## fluorinated β-Ga2O3(010) with 2.9 terminal and 8.7 bridging F per nm², surface Ga atom (bonded to 3 F and 3 O; 1.5 Å below the adsorbate-free surface's top heavy atom) beside reacted HfCl4 (split into Cl3Hf (on F and Ga) and Cl (on Ga)), surface coverage 0.73 nm⁻²
r2SCAN ΔSCF on r2SCAN+rVV10 geometries results
remark: its lab check passed, but had no case like this; the surface is metastable, as it has a lower form; its calibration, in a metal, may not carry over; other products may be lower
BE(Ga 2p3/2) relative to E_vac of the surface prior to adsorption (single-line experimental calibration): 1124.39 eV

## clean GaAs(110) slab, surface Ga atom (bonded to 3 As, and to N of the adsorbate; 0.1 Å below the adsorbate-free surface's top heavy atom; one of 2 alike) beside the adsorbed product of the step Ti(NMe2)4 → Ti(NMe2)3* + NMe2*, surface coverage 0.74 nm⁻²
r2SCAN ΔSCF on r2SCAN+rVV10 geometries results
remark: its lab check passed, but had no case like this; its calibration, in a metal, may not carry over; the product may have lower forms
BE(Ga 2p3/2) relative to E_vac of the surface prior to adsorption (single-line experimental calibration): 1121.60 eV